Computed values

| Crystal | Case | Method | Remark | Result |
|---|---|---|---|---|
| amorphous oxide with a metal composition of In:Ga:Zn = 1:4:1 | Ga atom (bonded to 4 O; 3.21 Å from the defect) at an O vacancy (charge +2; the missing O was bonded to 3 Ga; nearest metals Ga at 1.6 Å, Ga at 2.3 Å, Ga at 3.0 Å, Ga at 3.2 Å and Ga at 3.3 Å) | r2SCAN | such values missed their lab check; a learned potential made the glass; includes a lasting rearrangement of the glass | quadrupole coupling C_Q of ⁷¹Ga 13.1 MHz; field-gradient asymmetry η 0.77 |
| amorphous In-Ga oxide (In:Ga = 1:5) | Ga atom (bonded to 4 O and 1 H; to 4 O without the defect; 1.76 Å from the defect) at an O vacancy holding one H (charge +1; as H on metal; the missing O was bonded to 3 Ga; nearest metals Ga at 1.8 Å, Ga at 2.0 Å, Ga at 2.1 Å, Ga at 3.1 Å and Ga at 3.6 Å) | HSE06 on r2SCAN geometries | such values missed their lab check; a learned potential made the glass | quadrupole coupling C_Q of ⁷¹Ga -21.1 MHz |